PBEsol gives the neutral Zn_Ag defect (site 1 of 5) in Ag12Zn3Ga (P4/mmm, no. 123) (32-atom cell, chemical potentials of the pure elements) (remark: doubtful) a formation energy of 0.00 eV.

HISS gives ScCuIn(10-10) surface (P-62m, no. 189) (19.0 Å thick film) an E_vac − E_F of 3.80 eV.

HSE06 gives ScAl2 (Cmmm, no. 65) an average DOS within approximately ±0.4 eV of the Fermi level of 0.314 states/eV per atom.

r2SCAN predicts that the neutral V_S defect (site 2 of 3) in Ba2Bi2S5 (C2/m, no. 12) (36-atom cell, chemical potentials of the pure elements) has a formation energy of 2.60 eV.

r2SCAN predicts that Hf2ZrN2(11-20) surface (R3m, no. 160) (8.0 Å thick film) has an average DOS within approximately ±0.2 eV of the Fermi level of 0.598 states/eV per atom.

PBEsol predicts that a (001) film of V2W5 (about 14 Å thick ({310} on the underlying cubic axes), with Cr for the outermost W) has an avg. NN distance r_NN of 2.567 Å, a thickness between the outermost atoms of 12.16 Å and a nearest-neighbour separation between a substitutional atom and the host film of 2.416 Å.

LDA gives 1T-VS2 an average DOS within approximately ±0.4 eV of the Fermi level of 0.701 states/eV per atom and a largest on-site spin moment of 0.000 μB.

HSE06 predicts that Bi substituting for Mg in AlB2-type MgB2 (P6/mmm) (6.25% Bi) has an average DOS within approximately ±0.4 eV of the Fermi level of 0.169 states/eV per atom.

optB88-vdW gives La2Rh2In (P4/mbm, no. 127) (remark: doubtful) an average DOS within approximately ±0.2 eV of the Fermi level of 0.580 states/eV per atom.

HSE06 gives α-LiN3(010) surface (9.9 Å thick film) an avg. NN distance r_NN of 1.408 Å, a vertical distance between the film's topmost and bottommost nuclei of 8.422 Å and a smallest interatomic separation of 1.162 Å.

PBEsol gives Co4ZnSi3 (R3) an average DOS within approximately ±0.4 eV of the Fermi level of 0.698 states/eV per atom, a spin polarization near the Fermi level of -23.49 % and a largest on-site spin moment of 0.444 μB.

r2SCAN predicts that the Sn_Po defect in TiPo (P6_3/mmc, no. 194) (on 1 of 18 sublattice sites) (remark: doubtful: the cells may differ in a second way, such as a distortion that only some of them made, so their differences needn't come from the stated change) has a substitutional energy of -0.57 eV.